According to mBEEF, orthorhombic Ga₃AlP₃N (Pmm2, no. 25) (remark: doubtful: it includes the strain energy of another functional's geometry) has an energy of mixing from Ga3AlN4 and Ga3AlP4 in the Pmm2 structure of 117.7 meV/atom.